DFT results

Calculations on the (01-15) surface of delafossite GaAgO2 in R-3m (terminated by a half layer of Ag, with O beneath, from the bulk band edges) with DFT-HSE06 yield an IP of 5.46 eV. With DFT-HSE06, we obtain for the (10-11) surface of rhombohedral SnRh2MgO6 in R3 (terminated by a half layer of O, with Rh, O, O and Sn beneath, from the bulk band edges) an IP of 6.65 eV. Calculations on the (10-1) surface of monoclinic Na2CaP2S6·8H2O in C2/c (terminated by 4 H, with S beneath, from the bulk band edges) with DFT-HSE06 yield an IP of 6.14 eV. With r2SCAN+rVV10, we obtain for the (110) surface of monoclinic GaAgTeSe in Cc (Se-terminated, with Ga beneath, from the bulk band edges) an IP of 5.55 eV. Calculations on the (10-12) surface of BaSrAg2P2 in P-3m1 (ending in P over Ag, from the bulk band edges) with r2SCAN+rVV10 yield an IP of 2.95 eV. With r2SCAN+rVV10, we obtain for the (100) surface of orthorhombic ordered Hg0.5Cd0.5Te in Pmn2_1 (HgCdTe2-terminated, with HgCdTe2 beneath, from the bulk band edges) an IP of 5.17 eV. Calculations on the (211) surface of tetragonal NbLa2O5 in I4/m (terminated by O (out of 4 O), with 3 O (out of 4 O) and Nb beneath, from the bulk band edges) with DFT-HSE06 yield an IP of 7.06 eV. With DFT-r2SCAN, we obtain for the (10-11) surface of Ca4RuO6 in R-3c (ending in Ca over O, from the bulk band edges) an IP of 3.06 eV.